First-principles data

Calculations on Ge1 Se2 (I$\bar{4}$2d) with HSE06 yield a calculated max. energy gap near E$_{F}$ of 2.577 eV and a calculated energy gap between occupied and unoccupied states of 2.577 eV. In the lab, Ge1 Se2 (amorphous) shows an optical gap of 2.1 eV (298 K).
With HSE06, we obtain for Sc$_{Ca}$ in Ca2 O4 Sn1 (Pbam) (on 1 of 8 sublattice sites) a calculated max. energy gap near E$_{F}$ of 4.043 eV and a calculated energy gap between occupied and unoccupied states of 0.000 eV. Measurements on undoped Ca2 O4 Sn1 (Pbam) find a band gap of 5.05 eV.